Calculated properties

formula, space group, system, method, remark, result
gaseous TeCl(NH2), -, name: amidochlorotellurium, binary-encounter-Bethe (BEB) theory on G0W0 levels//ωB97X-D3(BJ), not checked against measurements, electron energy at the peak of the ionization cross section 62 eV
Mo3Al, "Pm-3n, cubic", "Os dopant on a Mo site (OsMo), rich limits set by the pure elements or spontaneous vacancies, ignoring other compounds", PBEsol on r2SCAN geometries, not checked against measurements, "solution energy (Mo-rich, Os from bulk Os) 0.30 eV; solution energy (Al-rich, Os from bulk Os) -0.02 eV"
a single Pt adatom at a B step (with a triangular microfacet) of Os(0001), -, -, transition-state theory on r2SCAN+rVV10, this method missed its lab check on barriers, rate per path of hopping on the terrace (25 °C) 240000 s⁻¹; rate per path of hopping on the terrace (100 °C) 6e+06 s⁻¹; rate per path of hopping on the terrace (250 °C) 2.3e+08 s⁻¹; rate per path of hopping on the terrace (400 °C) 1.8e+09 s⁻¹
"mono-F-terminated Ge(110), one F per top-layer Ge", -, "etch step F(g) → F (on the site's own Ge), with the surface's Ge-Ge parted (the first reaction of F• near the Ge-Ge back bond of (*Ge)(*GeF)GeF2; once the site has reacted with 1 F2), 1.36 nm² cell", HSE06-D3(BJ)//r2SCAN+rVV10, not checked against measurements, reaction energy (from the separated reactants to the product) -3.04 eV